First-principles data

Q: What does r²SCAN+rVV10 with HSE06 band edges give for Pa-3 SrN2O6 (100) with a Fm-3m Pt (100) overlayer (remark: this method failed a lab check: a barrier's change between two metals on one substrate)?
A: The n-SBH is 1.83 eV and the p-SBH is 3.95 eV.

Task: estimate the r²SCAN+rVV10 with HSE06 band edges result for the Pb (110)/1L-MoTe2 contact (remark: this method failed a lab check: a barrier's change between two contacts, against spectra).
Answer: n-SBH 0.409 eV and p-SBH 0.967 eV

Q: What does r²SCAN+rVV10 with HSE06 band edges give for Pm-3m TlBr (110) with a Fm-3m CoSi2 (111) overlayer (remark: this method failed a lab check: a barrier's change between two metals on one substrate)?
A: The n-SBH is 0.724 eV and the p-SBH is 1.13 eV.

Q: What does r²SCAN+rVV10 with HSE06 band edges give for P6/mmm NbAu2(10-10) on P-3m1 SrMg2N2(0001) (remark: this method failed a lab check: a barrier's change between two metals on one substrate)?
A: The n-SBH is 0.580 eV and the p-SBH is 2.37 eV.

Q: What does r²SCAN+rVV10 with HSE06 band edges give for R-3 Te4O9 (0001) with a Pm-3m RuAl (110) overlayer, lattice match 2 (remark: this method failed a lab check: a barrier's change between two metals on one substrate)?
A: The n-SBH is 0.872 eV and the p-SBH is 2.75 eV.

Task: estimate the r²SCAN with HSE06 band edges result for Ru on GaAs (110) (remark: this method failed a lab check: a barrier's change between two contacts on one III–V crystal; this method failed a lab check: a barrier's change between two nitrides or other such compounds on Si or Ge).
Answer: n-SBH 0.336 eV and p-SBH 0.890 eV
When Ru on GaAs is measured, the Schottky barrier for electrons is 0.87 eV (300 K, n-type, highest reported value).

Q: What does r²SCAN+rVV10 with HSE06 band edges give for Fm-3m MnS (100) with a P63/mmc Co (10-10) overlayer (remark: this method failed a lab check: a barrier's change between two metals on one substrate)?
A: The n-SBH is 1.02 eV and the p-SBH is 1.80 eV.

Q: What does r²SCAN+rVV10 with HSE06 band edges give for R-3m RbDyS2 (11-20) with a Pm-3m ScPt3 (100) overlayer, lattice match 2 (remark: this method failed a lab check: a barrier's change between two metals on one substrate; 4f levels left out)?
A: The n-SBH is 0.940 eV and the p-SBH is 2.20 eV.

Task: estimate the r²SCAN+rVV10 with HSE06 band edges result for P2/c ScTaO4 (010) with a P-6m2 MoP (10-10) overlayer (remark: this method failed a lab check: a barrier's change between two metals on one substrate).
Answer: n-SBH 1.78 eV and p-SBH 4.01 eV

Task: estimate the r²SCAN+rVV10 with HSE06 band edges result for P63/mmc C(0001) on P21/c XeF3(010), fit 2 (remark: this method failed a lab check: a barrier's change between two metals on one substrate).
Answer: n-SBH 0.295 eV and p-SBH 3.94 eV

Q: What does r²SCAN+rVV10 with HSE06 band edges give for I4/mmm Ca4Sb2O (001) with a Pm-3m LuPd (110) overlayer (remark: this method failed a lab check: a barrier's change between two metals on one substrate)?
A: The n-SBH is 0.0155 eV and the p-SBH is 1.35 eV.

Q: What does r²SCAN+rVV10 with HSE06 band edges give for Pnma BiCuS2 (100) with a Fm-3m Pt (110) overlayer, lattice match 3 (remark: this method failed a lab check: a barrier's change between two metals on one substrate)?
A: The n-SBH is 0.588 eV and the p-SBH is 0.614 eV.